DFT results

Compound & Functional & Remark & Reaction energy for dissociation at 0 K [eV] \\
\hline
gas-phase dissociation Te(vinyl)Cl⁺ → TeCl⁺ + C2H3 & ωB97M-V//ωB97X-D3(BJ) & not checked against measurements & 3.26 \\